Simulation summary

We ran r²SCAN-D4/SMD//B3LYP-D4 with no outer waters on the aqueous conversion of [Zn(C2H4NO2)2(H2O)2] (octahedral, singlet, ligand bound by 2 amine N and 2 carboxyl O) to [Zn(C2H4NO2)2(H2O)] (trigonal bipyramidal, singlet, ligand bound by 2 amine N and 2 carboxyl O) (balanced by liquid water; ligand, in any protonation state: glycinate) (remark: not checked against measurements) and found that its standard ΔG at 25 °C is -0.7 kJ mol⁻¹.
When the aqueous conversion of [Cu(NO3)(OH)(H2O)3] (square pyramidal, doublet, ligand bound by 1 O) to [Cu(NO3)(OH)(H2O)2] (square planar, doublet, ligand bound by 1 O) (balanced by liquid water; ligand, in any protonation state: nitrate) is calculated with ωB97M-V/SMD//B3LYP-D4 with no outer waters (remark: not checked against measurements), the standard ΔG at 25 °C is 4.6 kJ mol⁻¹.
When the aqueous conversion of [Ru(CH3N5)2(OH)2(H2O)2]⁺ (octahedral, doublet, ligand bound by 2 ring N, protonated at ring N ×2) to [Ru(CH2N5)(CH3N5)(OH)(H2O)3]⁺ (octahedral, doublet, ligand bound by 2 ring N, protonated at ring N) (balanced by liquid water; ligand, in any protonation state: 5-aminotetrazolate) is calculated with r²SCAN-D4/SMD//B3LYP-D4 with no outer waters (remark: not checked against measurements), the standard ΔG at 25 °C is 26.9 kJ mol⁻¹.
When the aqueous conversion of [Cu(NH3)2(H2O)4]²⁺ (octahedral, doublet) to [Cu(NH3)2(H2O)3]²⁺ (square pyramidal, doublet) (stoichiometry completed with H₂O(l)) is calculated with PBE0-D3(BJ)/SMD//B3LYP-D4 with no outer waters (remark: not checked against measurements), the standard ΔG at 25 °C is 3.9 kJ mol⁻¹.